vdW-DF-cx predicts that Ni2Al3In3 (P2/m) (remark: doubtful: the cell and its end members may not have kept one structure) has a mixing enthalpy with respect to R-3m NiAl3 and R-3m NiIn3 of 100.6 meV/atom.